Computed values

Task: estimate the DFT (r2SCAN) result for Pd2 Ru1 Zr2(110) surface (I4/mmm).
Answer: work function 4.13 eV

Task: estimate the DFT (r2SCAN) result for Cu1 Sr1(0001) surface (P63/mmc).
Answer: work function 2.73 eV